Simulation summary

Task: estimate the r2SCAN+rVV10 result for the reaction Ge-O + H2O → Ge-OH + H-O of one molecule with one Ge-O bond in amorphous phase of GeO2 (for one representative 1.75 Å Ge–O bond, attacked Ge coordinated by 4 O, leaving O by 2 Ge, Ge–O–Ge angle 132°) (remark: this method missed its lab check on reaction energies; a learned potential made the glass; the attacked bond doesn't fully break).
Answer: product-state energy with the free molecule plus empty glass as the zero of energy (negative = more stable) 0.09 eV

Task: estimate the r2SCAN+rVV10 result for a free-standing (011) film of 8 cation layers cut from polar orthorhombic (Pca21) HfO2 (polar axis c, in-plane lattice relaxed, with areas as cut, with 1 × (OH⁻ added on the positive face and H⁺ added on the negative face) per 37 Å² cell) (remark: not checked against measurements).
Answer: vertical distance from cation layer 7 to cation layer 8, counted from the surface with positive bound charge 1.620 angstrom

Q: What does r2SCAN+rVV10 give for a C atom (bonded to H, N and C; one of 2 alike) of intact adsorbed pyridine on amorphous Al2O3 bearing 7.2 OH groups per square nanometer (adsorbate coverage of 0.90 per nm²) (remark: one small patch, and a learned potential made the glass; the surface is metastable, as it has a lower form)?
A: The bond distance R(C–H) is 1.09 angstrom, the bond distance R(C–N) is 1.34 angstrom, the bond distance R(C–C) is 1.38 angstrom and the Δz above the uppermost heavy atom of the adsorbate-free surface is 0.9 angstrom.

Q: What does r2SCAN on r2SCAN+rVV10 geometries give for a C atom (in C7H11NZr; bonded to 3 H and N; one of 2 alike) of the adsorbed product of the step O-Zr(C5H5)(NMe2)2* + H → O-Zr(C5H5)(NMe2)* + HNMe2 (earlier: ZrCp(NMe2)3 binds at O-H and loses NMe2 as HNMe2) on (101)-oriented α-cristobalite SiO2 with a single-silanol surface concentration of 4.9 × 10¹⁴ cm⁻² (adsorbate coverage of 0.61 per nm²) (remark: the product may have lower forms)?
A: The ground-state q_Bader(C) is 0.34 e, the C Bader charge (core-hole state, incl. hole charge) is -0.76 e and the change in adsorbate Bader electron population from the ground state to the core-hole state (overestimates electron transfer) is 0.10.

Q: What does r2SCAN+rVV10 give for the reaction MoCl5 → MoCl4* + Cl* at a full inhibitor layer of acetylacetone (enol) (bound by Hacac → C5H7O2* + ½ H2; 3.4 per nm²) on clean TiN(100) surface (1.78 nm² of surface per supercell) (remark: not checked against measurements; a product has no bond to the surface, and might desorb)?
A: The reaction energy with the products still adsorbed, referenced to the separated reactants is -2.18 eV.

Task: estimate the ωB97M-V/SMD//B3LYP-D4 result for the first transition state in the aqueous cleavage of the Al-O bond of Al(OH)2(H2O)-OSi(OH)3 (a cluster model of a silicate of Al) by HF (3 further explicit waters, etchant at 1 mol/L, a path on which the metal first binds the new group; at this point: Al-F forms and H transfer).
Answer: Al–O(leaving group) Wiberg bond index 0.57, charge of the central Al in Knizia's intrinsic atomic orbital scheme 1.52 e, partial charge on the leaving oxygen from intrinsic atomic orbital analysis -1.07 e and Wiberg bond index (WBI) for the incipient Al–F bond 0.12

Q: What does transition-state theory on optB88-vdW//r2SCAN+rVV10 give for the reaction O-H* + Ru(tmm)(CO)3 → O-Ru(CO)3(tmm·H)* (Ru(tmm)(CO)3 = tricarbonyl(trimethylenemethane)ruthenium) at a full inhibitor layer of acetylacetone (enol) (bound by Hacac + OH* → C5H7O2* + H2O; 2.0 per nm²) on amorphous TiO2 surface bearing 4.1 OH groups per nm² (1.46 nm² surface unit cell, gas-phase pressure of 10 Pa) (remark: not checked against measurements; from a constrained structure, not a true saddle; one patch of a glass that a learned potential made; with estimated vibrations)?
A: The Arrhenius activation energy of the surface reaction starting from the adsorbed state at 250 °C is 1.37 eV, the log10 of the rate constant from the adsorbed state in s⁻¹ at 250 °C is -0.5, the log10 k_r (reverse reaction, k_r in s⁻¹) at 250 °C is 4.9 and the log10(forward TOF / s⁻¹) at 250 °C, without the back reaction is -5.0.

Task: estimate the DD-PBE0 result for an interstitially incorporated O2 molecule in amorphous-phase InGaZnO4 (site: beside a void, form at q = 0: triplet O2, metal bonds: none on either O, E_C − E_F = 0 eV, reference: O2(g)) (remark: a learned potential made the glass; not checked against measurements, and a related check on crystals missed; without dispersion; one site in one model; includes a lasting rearrangement of the glass).
Answer: charged-state formation energy (q = 0) 1.17 eV

Q: What does rev-vdW-DF2 give for BCl3 adsorbed on bare Ru(0001) (coverage 0.99 per nm², reacted: split into BCl2 (on Ru) and Cl (on Ru), 1 B-Cl bond opened) (remark: the same calculation in r2SCAN+rVV10 missed its lab check; other products may be lower)?
A: The reactive adsorption energy from the gas (negative if exothermic) is -2.59 eV.

Task: estimate the r²SCAN result for ReAl12 (Im-3) (r2SCAN structure).
Answer: resistivity–mean free path product, constant-λ approximation 23.4 ×10⁻¹⁶ Ω m²

Task: estimate the PBE0-D3(BJ)//ωB97X-D3(BJ) (ωB97X-V for some structures) result for the product complex of the gas-phase ligand exchange WOF4 + Al(CH3)3 → WO(CH3)F3 + Al(CH3)2F (singlet) (remark: not checked against measurements).
Answer: relative enthalpy at 298 K (vs. separated reactants) -175.3 kJ mol⁻¹

Q: What does binary-encounter-Bethe (BEB) theory on Hartree-Fock orbitals with an ωB97M-V threshold give for gaseous LuF (name: lutetium monofluoride) (remark: not checked against measurements; Hartree-Fock's electronic state may differ from DFT's)?
A: The total electron-impact ionization cross section at the peak is 5.61 Å² and the E(σ_max) for electron-impact ionization is 71 eV.

Task: estimate the r2SCAN+rVV10 result for a single Nb adatom on a pseudomorphic monolayer Nb film on Mo(110) (remark: the added element's arrangement is assumed).
Answer: distance to the closest Nb atom at the transition state for the easiest surface hop 2.56 angstrom, saddle-point height over the outermost atom of the clean surface, lowest-energy hopping path 2.06 angstrom, Bader charge at the saddle point for the most favorable hop -0.04 e and absolute value of the Hirshfeld-projected spin moment on the adatom, easiest-hop TS 1.82 μB

Q: What does r²SCAN give for a vacant silicon site in ruthenium monosilicide (RuSi) (Pm-3m)?
A: The relaxation volume V_rel calculated with a supercell of 108 lattice sites is -6.1 Å^3.

Q: What does r2SCAN+rVV10//rev-vdW-DF2 give for the reaction SiF* → F* + Si* on Ir(111) (remark: not checked against measurements)?
A: The reaction energy E_rxn, non-interacting separate adsorbates is 2.10 eV.

Q: What does B2GP-PLYP-D3(BJ)//ωB97X-D3(BJ) give for dissociative electron attachment to gas-phase MnH2 yielding H⁻ and MnH (remark: not checked against measurements; a ground state's spin is unsure)?
A: The 0 K thermochemical threshold energy is 2.41 eV.

Q: What does HSE06 (partly with r2SCAN force constants) + T-matrix and Boltzmann transport give for lithium substituting for aluminum in zincblende aluminium arsenide (F-43m) ([defect] = 1×10²⁰ cm⁻³, q = -2, ignoring scattering from mobile carriers) (remark: the same calculation in r2SCAN missed its lab check on dopants that give free carriers; the defect's scattering is probably a little low; the change in the bonds probably reaches beyond the atoms calculated)?
A: The k_L (T = 300 K, boundary scattering length 20 nm) is 6.73 W/mK, the k_L (T = 300 K, boundary scattering length 100 nm) is 13.7 W/mK and the k_L (T = 300 K, boundary scattering length 1000 nm) is 25.2 W/mK.

Task: estimate the r2SCAN+rVV10 result for Mo(CO)6 adsorbed on a full inhibitor layer of 2,2,6,6-tetramethyl-3,5-heptanedione (enol) (bound by Hthd → C11H19O2* + ½ H2; 1.3 per nm²), less one molecule per cell, on bare tungsten(110) (1.48 nm² of surface per supercell) (remark: the adsorbed molecule has taken so much charge that it has all but reacted).
Answer: nearest-neighbour distance from the molecule's C to surface W 2.02 angstrom, precursor Mo height above the top non-hydrogen atom of the undisturbed layer -2.1 angstrom and Bader charge of the adsorbate -3.46 e

Task: estimate the a collision-limit estimate on r2SCAN-D4//PBE0-D3(BJ) result for the gas-phase reaction SiH3(Me-amd) → SiH2(Me-amd) + H (Me-amd: N,N'-dimethylacetamidinato) (remark: not checked against measurements).
Answer: upper bound on log10(k∞/s⁻¹) at 200 °C -22.3, upper bound on log10(k∞/s⁻¹) at 300 °C -15.4 and upper bound on log10(k∞/s⁻¹) at 400 °C -10.5

Q: What does HSE give for a substitutional zinc impurity next to a substitutional zinc impurity in diamond cubic elemental silicon (charge +1, spin 1/2, about C2h symmetry, nucleus: Si with 4 Si at 2.35 to 2.36 Å, 3.82 Å from the atom with the most spin, mean of 2 alike) (remark: probably depends on the cell's size; sensitive to the k-mesh; the isotropic part lacks core polarization)?
A: The ²⁹Si principal hyperfine coupling constant (smallest in magnitude) is -1.04 MHz, the ²⁹Si hyperfine parameter A_2 (principal values ordered by magnitude) is -1.04 MHz and the silicon-29 hyperfine interaction along the principal axis of strongest coupling is -8.28 MHz.

Task: estimate the r2SCAN+rVV10 with PBEsol's Born charges and ε∞ result for the 8-formula-unit SrTiO3 perovskite supercell with 1 Ga substituted for Ti and 1 F for O (minimum-energy configuration among those sampled, fully optimized, Pm symmetry, a ≤ b ≤ c in pseudocubic notation, monodomain, clamped-cell response at 0 K) (remark: this method missed its lab check; the cell is polar, so this may be a frozen ferroelectric's response; its symmetry isn't settled; omits the quantum motion that keeps real SrTiO3 non-polar).
Answer: effective dielectric constant along the b axis over a ±1 MV/cm field range 143, P(1 MV/cm) − P(0) along b 12.61 μC cm⁻² and volumetric capacitive energy density at 1 MV cm⁻¹ along b 5.02 J/cm³

Q: What does harmonic transition-state theory on rev-vdW-DF2 give for PH_ads → H_ads + P_ads on tetragonal-phase MoSi2(112), Si-terminated (remark: this method missed its lab check on barriers; the surface itself rearranges; the barrier may be too low, as DFT didn't follow the whole path)?
A: The log10 k_fwd (s⁻¹) at 200 °C is 11.7, the log10 k_fwd (s⁻¹) at 300 °C is 11.9, the log10 k_fwd (s⁻¹) at 400 °C is 12.0 and the log10 k_b (s⁻¹ per site, unit coverages) at 300 °C is 5.2.

Task: estimate the HSE result for interstitial hydrogen next to a vacant gallium site in beta-gallia (C2/m) (energetically preferred configuration in each charge state) (remark: the supercell may bias an open shell's anisotropy; not checked against measurements).
Answer: (-1/-2) charge transition level above the VBM at -1.5% hydrostatic volume change 2.146 eV, (-1/-2) charge transition level above the VBM at +1.5% hydrostatic volume change 2.055 eV, (-1/-2) charge transition level above the VBM at -2% biaxial strain in the (001) plane 2.051 eV, (-1/-2) charge transition level above the VBM at +2% biaxial strain in the (001) plane 1.970 eV, (-1/-2) charge transition level above the VBM at -1% strain under uniaxial stress along [100] 2.157 eV and (-1/-2) charge transition level above the VBM at +1% strain under uniaxial stress along [100] 2.042 eV

Task: estimate the r2SCAN + harmonic transition-state theory result for intact Si–Si bond close to the Si4O5N2/Si(001) interface (1.0 Å into the Si from interface 1, total charge +1, reaction: among the atoms of Si-H-Si, a step that breaks Si-H and Si-H and forms Si-Si and O-H) (remark: one path at one site in one model; a more direct path may be much lower; the products have a lower arrangement; only H's modes are counted; no tunnelling; not checked against measurements).
Answer: deuterium kinetic isotope effect (k_H/k_D) for the backward reaction at 125 °C 4.8 and deuterium kinetic isotope effect (k_H/k_D) for the backward reaction at 400 °C 2.6